DFT results

Crystal & System & Method & Remark & min. He ion impact energy for threshold recoil [eV] & min. Ne ion impact energy for threshold recoil [eV] & min. Ar ion impact energy for threshold recoil [eV] & min. Kr ion impact energy for threshold recoil [eV] & min. Xe ion impact energy for threshold recoil [eV] & Lowest primary electron energy able to impart the threshold recoil [keV] \\
\hline
bare TaC(100) & recoil ejection of C from the surface, kick along the outward normal to the C atom, which has 5 C-Ta bonds to the surface and is outermost, 0.79 nm² cell at 0 K & r²SCAN molecular dynamics & not checked against measurements; from the kinematics of one elastic head-on hit from behind, so not a sputtering threshold & 11.9 & 9.58 & 12.6 & 20.4 & 29.2 & 46.9 \\